Simulation summary

Formula	Space group	System	Method	Result
cubic YNi2	Fd-3m, no. 227	non-spin-polarized	PBE	density 7.38 g/cm³; cohesive energy 5.00 eV/atom; states at Fermi level 0.44 per eV per atom
rhombohedral NaCrH4	R3, no. 146	-	r²SCAN	volume 12.7 Å³/atom
HfZrNi2	Amm2	-	r²SCAN	formation energy -0.48 eV/atom
hexagonal Mg3Pd	P6_3/mmc, no. 194	-	r²SCAN	bulk modulus 63 GPa